First-principles data

At the DFT-r2SCAN level, AlNi [P6̄m2, #187] shows an in-plane ρλ product of 14.31 10⁻¹⁶ Ω m² and a (ρλ)_c of 6.429 10⁻¹⁶ Ω m².